gaseous Cr(CO)6, name: hexacarbonylchromium by ωB97M-V//ωB97X-D3(BJ) => Cr 3d share of the orbital emptied by vertical ionization 68 %, O 2p share of the orbital emptied by vertical ionization 19 %, C 2p share of the orbital emptied by vertical ionization 11 %, root-mean-square radius of the orbital emptied by vertical ionization 1.7 Å
gas-phase reaction Hf(CH3)2Cp2 + Si(NH2)4 → Hf(CH3)(NH2)Cp2 + Si(CH3)(NH2)3, second reactant: a molecular model of an amino group; surface modeled: silicon nitride by transition-state theory with Eckart tunneling on PW6B95-D3(BJ)//ωB97X-D3(BJ) (remark: not checked against measurements; another of the model's groups binds in the highest saddle, which may lie too low) => log10 of the rate constant in cm³ molecule⁻¹ s⁻¹ (100 °C, high-pressure limit) -26.7, log10 of the rate constant in cm³ molecule⁻¹ s⁻¹ (200 °C, high-pressure limit) -24.7, log10 of the rate constant in cm³ molecule⁻¹ s⁻¹ (300 °C, high-pressure limit) -23.3, log10 of the rate constant in cm³ molecule⁻¹ s⁻¹ (400 °C, high-pressure limit) -22.3